{"compound": "ScHfAsP", "space_group": "P63/mmc", "method": "r2SCAN+rVV10", "calculated density [g/cm^3]": 7.19, "energy relative to the most stable decomposition products [meV/atom]": 39, "cohesive energy [eV/atom]": 5.87, "N(EF) [per eV per atom]": 0.45}
{"compound": "Ba5Ru9O28", "space_group": "P1", "method": "r²SCAN", "calculated density [g/cm^3]": 5.21, "energy relative to the most stable decomposition products [meV/atom]": 12, "cohesive energy [eV/atom]": 5.16}
{"compound": "MgSe", "space_group": "P6_3/mmc", "method": "r²SCAN", "calculated density [g/cm^3]": 3.48, "energy relative to the most stable decomposition products [meV/atom]": 47, "observed": "MgSe (halite type, Fm-3m): density 4.27 g/cm³"}
{"compound": "TiTa2S6", "space_group": "P63/mcm", "method": "r²SCAN", "calculated density [g/cm^3]": 5.42, "energy relative to the most stable decomposition products [meV/atom]": 66, "cohesive energy [eV/atom]": 5.50, "N(EF) [per eV per atom]": 0.28}
{"compound": "Y7Cu16Sc8AlTe32", "space_group": "C2/m", "method": "HSEsol", "calculated density [g/cm^3]": 6.01, "energy relative to the most stable decomposition products [meV/atom]": 38}
{"compound": "MgSb2O6", "space_group": "P321", "method": "r2SCAN+rVV10", "calculated density [g/cm^3]": 5.95, "energy relative to the most stable decomposition products [meV/atom]": 29, "cohesive energy [eV/atom]": 4.72, "observed": "MgSb2O6 (bystromite, P42/mnm): density 5.7 g/cm³ (natural mineral)"}
{"compound": "CaZr2N3", "space_group": "Immm", "method": "r2SCAN+rVV10", "calculated density [g/cm^3]": 5.82, "energy relative to the most stable decomposition products [meV/atom]": 33, "cohesive energy [eV/atom]": 6.63, "N(EF) [per eV per atom]": 0.21}
{"compound": "LiMgTiTaO6", "space_group": "R3", "method": "r²SCAN", "calculated density [g/cm^3]": 5.69, "cohesive energy [eV/atom]": 6.36}